Computed values

[HSE06 on r2SCAN geometries] amorphous InGaZnO4 of low density (5.24 g/cm³), O atom (bonded to 1 In, 1 Ga and 2 Zn; 3.01 Å from the defect) at an O vacancy holding one H (charge +1; as H on metal; the missing O was bonded to 1 Ga and 2 Zn; nearest metals Ga at 1.9 Å, Zn at 2.1 Å, Zn at 2.2 Å, Zn at 3.0 Å and Ga at 3.0 Å) (remark: such values missed their lab check; a learned potential made the glass; includes a lasting rearrangement of the glass): oxygen-17 quadrupolar coupling C_Q = -1.81 MHz